Relaxed structures from a DFT study of cleavage through a sheet of interstitial C in the (111) plane of Ir (Fm-3m); 3.91 C per nm² or 1 per 4 primitive cells of the plane, neutral cell, cut between atomic planes 2.22 Å apart

They can include metastable forms, forms that only their symmetry keeps from distorting, and reference structures, such as a clean host or a free molecule. Many lattices were held, and may come from another functional. Learned potentials proposed many of the starting structures, and made any amorphous part.

A slab (1 C and 28 Ir atoms), relaxed in r2SCAN with the first 4 atoms held:
29
Lattice="5.4355 0 0 2.7177 4.7073 0 0 0 25.8" pbc="T T F"
Ir 1.36 0.784 12.907
Ir 4.078 0.784 12.907
Ir 2.719 3.138 12.907
Ir 5.437 3.138 12.907
Ir 1.36 0.785 6.301
Ir 4.077 0.785 6.301
Ir 2.719 3.137 6.301
Ir 5.437 3.138 6.304
Ir 2.719 1.569 8.461
Ir 5.437 1.57 8.468
Ir 4.079 3.922 8.468
Ir 6.794 3.922 8.468
Ir 0.001 0 10.672
Ir 2.719 0 10.677
Ir 1.36 2.353 10.677
Ir 4.078 2.353 10.677
Ir 2.719 1.569 15.139
Ir 5.437 1.573 15.13
Ir 4.081 3.92 15.13
Ir 6.792 3.92 15.13
Ir 0.001 0 17.317
Ir 1.359 2.354 17.34
Ir 4.079 2.354 17.34
Ir 5.437 4.706 17.34
Ir 5.437 3.138 19.493
Ir 1.308 0.754 19.621
Ir 4.13 0.754 19.621
Ir 2.719 3.198 19.621
C 2.719 1.569 20.668

A slab (1 C and 28 Ir atoms), relaxed in r2SCAN with the first 4 atoms held:
29
Lattice="5.4355 0 0 2.7177 4.7073 0 0 0 25.8" pbc="T T F"
Ir 1.359 0.784 12.907
Ir 4.077 0.784 12.907
Ir 2.718 3.138 12.907
Ir 5.436 3.138 12.907
Ir 1.359 0.783 6.304
Ir 4.077 0.784 6.303
Ir 2.719 3.138 6.304
Ir 5.435 3.138 6.304
Ir 2.719 1.568 8.467
Ir 5.435 1.568 8.467
Ir 4.077 3.922 8.468
Ir 6.795 3.923 8.467
Ir 1.359 2.353 10.67
Ir 4.077 2.354 10.677
Ir 2.719 4.706 10.677
Ir 5.435 4.706 10.677
Ir 2.714 1.571 15.127
Ir 5.44 1.571 15.127
Ir 6.795 3.918 15.127
Ir 4.077 3.922 15.153
Ir 1.359 2.353 17.303
Ir 2.722 0.002 17.35
Ir 5.432 0.002 17.35
Ir 4.077 2.348 17.35
Ir 4.077 0.784 19.492
Ir 1.359 0.738 19.6
Ir 2.758 3.16 19.6
Ir 5.396 3.16 19.6
C 1.359 2.353 20.672

A periodic cell of the crystal with a sheet of the guest (Ir28C), relaxed in r2SCAN:
{"group": "R3m", "cell": {"a": 5.435, "c": 47.72}, "sites": [["C", "3a", 0, 0, 0.1598], ["Ir", "3a", 0, 0, 0.0469], ["Ir", "3a", 0, 0, 0.1987], ["Ir", "3a", 0, 0, 0.3331], ["Ir", "3a", 0, 0, 0.4763], ["Ir", "3a", 0, 0, 0.621], ["Ir", "3a", 0, 0, 0.7582], ["Ir", "3a", 0, 0, 0.9048], ["Ir", "9b", 0.0012, 0.5006, 0.6197], ["Ir", "9b", 0.0019, 0.501, 0.0464], ["Ir", "9b", 0.0193, 0.5096, 0.4729], ["Ir", "9b", 0.167, 0.3339, 0.5243], ["Ir", "9b", 0.1674, 0.3348, 0.0934], ["Ir", "9b", 0.1676, 0.3352, 0.6667], ["Ir", "9b", 0.1708, 0.3416, 0.2408]]}

A periodic cell of the crystal with a sheet of the guest (Ir28C), relaxed in r2SCAN:
{"group": "R-3m", "cell": {"a": 5.435, "c": 47.296}, "sites": [["C", "3b", 0, 0, 0.5], ["Ir", "3a", 0, 0, 0], ["Ir", "6c", 0, 0, 0.1424], ["Ir", "6c", 0, 0, 0.2864], ["Ir", "6c", 0, 0, 0.4266], ["Ir", "9e", 0, 0.5, 0], ["Ir", "18h", 0.0004, 0.5002, 0.7138], ["Ir", "18h", 0.0023, 0.5012, 0.5727], ["Ir", "18h", 0.0114, 0.5057, 0.8595]]}
